Calculated properties

Within r2SCAN, a Ga atom (bonded to 4 O; 3.61 Å from the defect) at an O vacancy (charge 0; the missing O was bonded to 3 In; nearest metals In at 1.7 Å, In at 2.1 Å, In at 2.4 Å, Ga at 2.9 Å and Ga at 3.5 Å) in amorphous InGaZnO4 (cooled at 3 K/ps) (remark: not checked against measurements; a learned potential made the glass; with the core hole its sign may differ) is found to have a Ga 1s binding energy shift without final-state effects, relative to the Ga average in the defect-free film of 0.04 eV and an initial-state gallium 1s core-electron binding energy minus that of the same atom without the defect of 0.04 eV.
A Ga atom (bonded to 5 O; 3.58 Å from the defect) at an O vacancy holding one H (charge -1; as H on metal; the missing O was bonded to 3 Ga; nearest metals Ga at 1.6 Å, Ga at 1.8 Å, Ga at 2.1 Å, Ga at 3.4 Å and Ga at 3.4 Å) in amorphous Ga-Zn oxide (Ga:Zn = 5:1) was studied in r2SCAN (remark: not checked against measurements; a learned potential made the glass; metals trap two of the electrons, and in HSE06 such forms are almost never as stable as charge +1; without the cell's charged background, about 0.2 eV higher per unit of positive charge; with the core hole its sign may differ), where its Ga 1s binding energy shift without final-state effects, relative to the Ga average in the defect-free film equals -0.25 eV and its initial-state gallium 1s core-electron binding energy minus that of the same atom without the defect equals 0.00 eV.
Within r2SCAN, a Ga atom (bonded to 5 O; 3.65 Å from the defect) at interstitial H (charge +1; as a hydroxyl; nearest metals Ga at 2.4 Å, Zn at 2.8 Å, In at 2.8 Å, In at 3.4 Å and In at 3.5 Å) in amorphous indium gallium zinc oxide with an atomic ratio of In:Ga:Zn = 2:3:1 (remark: not checked against measurements; a learned potential made the glass; without the cell's charged background, about 0.2 eV higher per unit of positive charge; with the core hole its sign may differ) is found to have a Ga 1s binding energy shift without final-state effects, relative to the Ga average in the defect-free film of 0.41 eV and an initial-state gallium 1s core-electron binding energy minus that of the same atom without the defect of 0.17 eV.
Within r2SCAN, a Ga atom (bonded to 4 O; 3.01 Å from the defect) at interstitial H (charge -1; as H on metal; nearest metals Ga at 1.5 Å, Ga at 2.7 Å, In at 2.8 Å, Ga at 3.0 Å and Ga at 3.0 Å) in amorphous indium gallium zinc oxide with an atomic ratio of In:Ga:Zn = 1:2:1 (remark: not checked against measurements; a learned potential made the glass; usually not the lowest form at this charge; includes a lasting rearrangement of the glass; without the cell's charged background, about 0.2 eV higher per unit of positive charge; with the core hole its sign may differ) is found to have a Ga 1s binding energy shift without final-state effects, relative to the Ga average in the defect-free film of 0.44 eV and an initial-state gallium 1s core-electron binding energy minus that of the same atom without the defect of 0.07 eV.
Within r2SCAN, a Ga atom (bonded to 5 O; 3.67 Å from the defect) at an O vacancy holding two H (charge 0; as two H on metals; the missing O was bonded to 3 In and 1 Ga; nearest metals Ga at 1.9 Å, In at 2.2 Å, In at 2.3 Å, In at 2.5 Å and In at 3.4 Å) in amorphous In-Ga oxide (In:Ga = 2:1) (remark: not checked against measurements; a learned potential made the glass; with the core hole its sign may differ) is found to have a Ga 1s binding energy shift without final-state effects, relative to the Ga average in the defect-free film of -0.31 eV and an initial-state gallium 1s core-electron binding energy minus that of the same atom without the defect of -0.10 eV.
Within r2SCAN, a Ga atom (bonded to 5 O; 3.71 Å from the defect) at an O vacancy holding one H (charge -1; as H on metal; the missing O was bonded to 1 In and 2 Ga; nearest metals Ga at 1.9 Å, Ga at 2.0 Å, In at 2.2 Å, In at 3.1 Å and Ga at 3.2 Å) in a-InGaO (In:Ga = 1:1) (remark: not checked against measurements; a learned potential made the glass; it may ionize in a larger cell; metals trap two of the electrons, and in HSE06 such forms are almost never as stable as charge +1; without the cell's charged background, about 0.2 eV higher per unit of positive charge; with the core hole its sign may differ) is found to have a Ga 1s binding energy shift without final-state effects, relative to the Ga average in the defect-free film of -0.08 eV and an initial-state gallium 1s core-electron binding energy minus that of the same atom without the defect of 0.03 eV.
A Ga atom (bonded to 4 O; 3.77 Å from the defect) at interstitial H (charge -1; as a hydroxyl; nearest metals Zn at 2.5 Å, Zn at 2.6 Å, Zn at 2.6 Å, In at 2.9 Å and In at 2.9 Å) in amorphous indium gallium zinc oxide with an atomic ratio of In:Ga:Zn = 5:1:3 was studied in r2SCAN (remark: not checked against measurements; a learned potential made the glass; metals trap two of the electrons, and in HSE06 such forms are almost never as stable as charge +1; includes a lasting rearrangement of the glass; without the cell's charged background, about 0.2 eV higher per unit of positive charge; with the core hole its sign may differ), where its Ga 1s binding energy shift without final-state effects, relative to the Ga average in the defect-free film equals -0.67 eV and its initial-state gallium 1s core-electron binding energy minus that of the same atom without the defect equals -0.13 eV.
Within r2SCAN, a Ga atom (bonded to 5 O; 2.91 Å from the defect) at an O vacancy holding one H (charge -1; as H on metal; the missing O was bonded to 3 Ga; nearest metals Ga at 1.3 Å, Ga at 1.6 Å, Ga at 2.6 Å, Ga at 3.5 Å and Ga at 3.5 Å) in Ga2O3 with an amorphous structure (remark: not checked against measurements; a learned potential made the glass; metals trap two of the electrons, and in HSE06 such forms are almost never as stable as charge +1; without the cell's charged background, about 0.2 eV higher per unit of positive charge; with the core hole its sign may differ) is found to have a Ga 1s binding energy shift without final-state effects, relative to the Ga average in the defect-free film of -0.03 eV and an initial-state gallium 1s core-electron binding energy minus that of the same atom without the defect of 0.09 eV.